DFT results

r²SCAN run on Na₂Ni₂NpSe₄ [P-1, #2] finished: net spin moment = 0.00 μ_B/atom
r²SCAN run on TlCrPuO₆ [P-31c, #163] finished: net spin moment = 0.56 μ_B/atom
r²SCAN run on dhcp Gd [P6₃/mmc, #194] finished: net spin moment = 0.00 μ_B/atom [experimental value: Gd (phase not stated): saturation moment per atom 7.55 μB (saturation magnetization)]
r2SCAN+rVV10 run on Cs₂HgNbCl₆ [C2/m, #12] finished: net spin moment = 0.10 μ_B/atom
r²SCAN run on Ag2NiCr2S6 [C2/m] finished: net spin moment = 0.00 μ_B/atom
r²SCAN run on AcB₁₂H₁₂ [P31c, #159] finished: net spin moment = 0.04 μ_B/atom
r2SCAN+U+rVV10 run on KCo₂PdCl₈ [P-1, #2] finished: net spin moment = 0.42 μ_B/atom
r²SCAN run on FePd2Zn [P4/mmm] finished: net spin moment = 0.89 μ_B/atom